DFT results

At the r2SCAN level, TaNb12Au3 (space group Pmmm, #47) shows an interband imaginary permittivity ε″ at 3 eV of 16 and an interband imaginary permittivity ε″ at 5 eV of 11.